Compound; Symmetry; System; Method; Remark; Result
monoclinic scandium aluminum nitride ScAl₇N₈; Cm; C on the N site, ordered alloy, Wyckoff 4b, NN: 3 Al + 1 Sc, d_avg = 1.91 Å; HSE06 hybrid DFT; "a charge may not be stable; an unsure finite-size correction; the carriers may be the host's own; the host's gap may be too narrow; not checked against measurements"; "transition level above valence band (+5/+4) 0.26 eV; transition level below conduction band (+5/+4) 5.11 eV"
YAG (Y₃Al₅O₁₂); Ia3̄d; La on the Y site; DD-RSH-CAM; "not converged with the cell's size; less sure for a partly filled d or f shell; the carriers may be the host's own; a charge may not be stable; the host's gap may be too wide"; "transition level above valence band (0/-1) 7.46 eV; transition level below conduction band (0/-1) 0.63 eV"
vacancy of S beside a vacancy of S in the same plane in free-standing monolayer MoSSe (Janus 2H); -; -; HSE06 hybrid DFT; such values missed their lab check; "transition level above valence band (-1/-2) 2.46 eV; transition level below conduction band (-1/-2) -0.35 eV; transition level relative to the vacuum level (-1/-2) -3.61 eV"
single Ni adatom on a freestanding 1T-HfSe₂ monolayer; -; -; r2SCAN+rVV10 + spin-orbit coupling; such values missed their lab check; "transition level above valence band (0/-1) 0.87 eV; transition level below conduction band (0/-1) -0.08 eV; transition level relative to the vacuum level (0/-1) -4.85 eV; transition level above valence band (-1/-2) 1.22 eV; transition level below conduction band (-1/-2) -0.43 eV; transition level relative to the vacuum level (-1/-2) -4.50 eV"
cubic SrTiO₃; Pm3̄m; Mo on the Sr site; r2SCAN with HSE06 band edges; "less sure for a partly filled d or f shell; a charge may not be stable; the host's gap is unsure"; "transition level above valence band (+4/+3) 2.13 eV; transition level below conduction band (+4/+3) 1.20 eV; transition level above valence band (+3/+2) 2.23 eV; transition level below conduction band (+3/+2) 1.10 eV"
free-standing InSe monolayer with an In adatom; -; -; rev-vdW-DF2; "a shallow level, mostly set by the cell's size; depends on the cell's size; such values missed their lab check"; "transition level above valence band (+1/0) 1.12 eV; transition level below conduction band (+1/0) 0.34 eV; transition level relative to the vacuum level (+1/0) -5.03 eV"
α-quartz SiO2; P3221; interstitial Au, in its lowest form at each charge; HSE06 hybrid DFT; "a doubtful state; not checked against measurements"; "transition level above valence band (+1/-1) 4.66 eV; pressure coefficient of the transition level's height above the valence band (+1/-1) 84 meV/GPa; pressure coefficient of the transition level's depth below the conduction band (+1/-1) 21 meV/GPa"
Si; -; pair made of a C interstitial and a N interstitial, most stable configuration of each charge state; r2SCAN meta-GGA; -; "transition level above valence band (0/-1) 0.59 eV; pressure coefficient of the transition level's height above the valence band (0/-1) -9 meV/GPa; pressure coefficient of the transition level's depth below the conduction band (0/-1) -9 meV/GPa"
monoclinic hafnium zirconium oxide HfZrO₄; Pc; Zn on the Hf site, chemically ordered alloy, most stable configuration at every charge state; DD-r2SCAN; "a doubtful state; not checked against measurements"; "transition level above valence band (0/-2) 1.67 eV; pressure coefficient of the transition level's height above the valence band (0/-2) -3 meV/GPa; pressure coefficient of the transition level's depth below the conduction band (0/-2) 17 meV/GPa"
free-standing SnO monolayer with an Sn adatom; -; -; dielectric-dependent range-separated hybrid r2SCAN; "the defect holds the carrier little better than the perfect sheet does; such values missed their lab check"; "transition level above valence band (+2/+1) 0.82 eV; transition level below conduction band (+2/+1) 4.80 eV; transition level relative to the vacuum level (+2/+1) -6.24 eV"
monoclinic gallium aluminum nitride GaAl₇N₈; Cm; Ru on the Ga site, chemically ordered alloy; HSE06 hybrid DFT; "less sure for a partly filled d or f shell; the host's gap may be too narrow"; "transition level above valence band (-1/-2) 4.21 eV; transition level below conduction band (-1/-2) 1.02 eV"
substrate-free 1L 2H-MoTe₂ containing an intralayer Co interstitial; -; -; r2SCAN+rVV10 + spin-orbit coupling; such values missed their lab check; "transition level above valence band (+2/+1) -0.68 eV; transition level below conduction band (+2/+1) 1.72 eV; transition level relative to the vacuum level (+2/+1) -5.62 eV; transition level above valence band (+1/0) 0.04 eV; transition level below conduction band (+1/0) 1.00 eV; transition level relative to the vacuum level (+1/0) -4.91 eV"
monoclinic As₂Se₃; P2₁/c; Sn on the Se site, 4e site, 2-fold As coordination, ⟨d⟩ = 2.41 Å; r2SCAN+rVV10 with HSE06 band edges; a charge may not be stable; "transition level above valence band (+2/+1) 0.73 eV; transition level below conduction band (+2/+1) 1.27 eV; transition level above valence band (+1/0) 0.74 eV; transition level below conduction band (+1/0) 1.25 eV; transition level above valence band (0/-1) 1.57 eV; transition level below conduction band (0/-1) 0.43 eV"
monoclinic HfO₂; -; Ir interstitial, total spin moment of 0 μB in the +3 charge state and 1 μB in the +2 charge state; HSE06 hybrid DFT; -; "transition level above valence band (+3/+2) 1.93 eV; transition level below conduction band (+3/+2) 3.79 eV"
S_ad on free-standing puckered single-layer SnS; -; -; dielectric-dependent range-separated hybrid r2SCAN; "one charge is never the lowest in HSE06 (negative U); an unsure charge correction; such values missed their lab check"; "transition level above valence band (+2/+1) 0.56 eV; transition level below conduction band (+2/+1) 2.52 eV; transition level relative to the vacuum level (+2/+1) -5.11 eV"
substitutional W on the Zr site in freestanding 1T-ZrSe₂ monolayer; -; -; rev-vdW-DF2; such values missed their lab check; "transition level above valence band (0/-1) 0.32 eV; transition level below conduction band (0/-1) 0.13 eV; transition level relative to the vacuum level (0/-1) -5.44 eV"
vacancy of Se beside a vacancy of Se across the layer in free-standing monolayer GeSe (puckered); -; -; HSE06 hybrid DFT; "the defect holds the carrier little better than the perfect sheet does; the same atoms are lower as another defect; an unsure charge correction; such values missed their lab check"; "transition level above valence band (-1/-2) 1.94 eV; transition level below conduction band (-1/-2) -0.03 eV; transition level relative to the vacuum level (-1/-2) -3.17 eV"
beta-Si₃N₄; -; pair made of O on the N site and a Si-on-N antisite defect, most stable configuration of each charge state; HSE06 hybrid DFT; not checked against measurements; "transition level above valence band (-1/-2) 4.32 eV; pressure coefficient of the transition level's height above the valence band (-1/-2) -1 meV/GPa; pressure coefficient of the transition level's depth below the conduction band (-1/-2) 15 meV/GPa"
W-site Na in free-standing 2H-WSe₂ single layer; -; -; dielectric-dependent range-separated hybrid r2SCAN; such values missed their lab check; "transition level above valence band (-1/-2) 2.23 eV; transition level below conduction band (-1/-2) 0.35 eV; transition level relative to the vacuum level (-1/-2) -3.54 eV"
cubic diamond (C); -; substitutional Ce impurity; G₀W₀@r2SCAN + r2SCAN relaxation energies; "not converged with the cell's size; less sure for a partly filled d or f shell; an unsure finite-size correction; the host's gap may be too narrow; not checked against measurements"; transition level above valence band (+2/+1) 1.09 eV
interstitial S atom located within the sheet of suspended monolayer GaS; -; -; r2SCAN+rVV10 + spin-orbit coupling; "one charge is never the lowest in HSE06 (negative U); such values missed their lab check"; "transition level above valence band (+2/+1) -0.56 eV; transition level below conduction band (+2/+1) 3.36 eV; transition level relative to the vacuum level (+2/+1) -7.05 eV; transition level above valence band (+1/0) -0.26 eV; transition level below conduction band (+1/0) 3.06 eV; transition level relative to the vacuum level (+1/0) -6.75 eV"
wurtzite GaN; P63mc; Os on Ga's site, net spin 1 μB at charge +2 and 0 μB at charge +1; HSE06 hybrid DFT; -; "transition level above valence band (+2/+1) 1.02 eV; transition level below conduction band (+2/+1) 2.20 eV"
hydrogen adatom on free-standing single-layer phosphorene; -; -; r2SCAN+rVV10; such values missed their lab check; "transition level above valence band (+1/0) 0.37 eV; transition level below conduction band (+1/0) 0.67 eV; transition level relative to the vacuum level (+1/0) -4.83 eV; transition level above valence band (0/-1) 1.06 eV; transition level below conduction band (0/-1) -0.03 eV; transition level relative to the vacuum level (0/-1) -4.14 eV"
orthorhombic zirconium oxide ZrO₂; Pca2₁; S on the O site, at the 4a Wyckoff position with 3 Zr + 1 O neighbours, average distance 2.23 Å; r2SCAN with HSE06 band edges; "an unsure finite-size correction; the host's gap may be too narrow"; "transition level above valence band (+4/+2) 1.43 eV; transition level below conduction band (+4/+2) 4.07 eV"
2H-WS₂; P6₃/mmc; Pd on the W site; HSE06 hybrid DFT; "less sure for a partly filled d or f shell; a charge may not be stable"; "transition level above valence band (-1/-2) 1.43 eV; transition level below conduction band (-1/-2) 0.16 eV"
substitutional nitrogen impurity (N_O) in amorphous In-Ga-Zn-O of composition In:Ga:Zn = 2:1:3; -; fourfold O site in the pristine host, with Ga at 1.87 Å and Zn at 1.97, 2.02 and 2.20 Å; r2SCAN meta-GGA; "a learned potential made the glass; not checked against measurements, and a related check on crystals missed; one site in one model"; transition level above valence band (+1/-1) 0.56 eV
beta-Ga2O3; C2/m; Au on Ga's site, in its lowest form at each charge; HSE06 hybrid DFT; not checked against measurements; "transition level above valence band (+2/+1) 1.39 eV; pressure coefficient of the transition level's height above the valence band (+2/+1) 10 meV/GPa; pressure coefficient of the transition level's depth below the conduction band (+2/+1) 36 meV/GPa"
h-BN; P6₃/mmc; Mo on the B site; DD-RSH-CAM; less sure for a partly filled d or f shell; "transition level above valence band (+2/+1) 0.84 eV; transition level below conduction band (+2/+1) 5.89 eV; transition level above valence band (+1/0) 3.53 eV; transition level below conduction band (+1/0) 3.20 eV; transition level above valence band (0/-1) 4.88 eV; transition level below conduction band (0/-1) 1.85 eV"
interstitial oxygen in amorphous indium gallium oxide (In:Ga = 2:1); -; site geometry at q = 0: peroxide, O(1)–In 2.14, 2.15 Å, O(2)–In 2.27, 2.28, 2.63 Å; r2SCAN meta-GGA; "a learned potential made the glass; not checked against measurements, and a related check on crystals missed; one site in one model; includes a lasting rearrangement of the glass"; transition level above valence band (0/-2) 0.81 eV
MgAl₂O₄ spinel; Fd3̄m; Na on the Mg site; r2SCAN with HSE06 band edges + a polaron self-interaction correction; "the host's gap may be too narrow; this method missed its lab check"; "transition level above valence band (0/-1) 2.00 eV; transition level below conduction band (0/-1) 5.18 eV"
orthorhombic Ta₃N₅; -; S on the N site, 8f position, CN = 3 (Ta), average neighbour distance 2.01 Å; HSE06 + a hydrogenic model with r2SCAN's band mass; this method missed its lab check; "transition level above valence band (+1/0) 2.27 eV; transition level below conduction band (+1/0) 0.00 eV"
anatase TiO2; I41/amd; N on O's site; r2SCAN with HSE06 band edges; "the host's gap is unsure; this method missed its lab check"; "transition level above valence band (+4/-1) 1.85 eV; transition level below conduction band (+4/-1) 1.78 eV"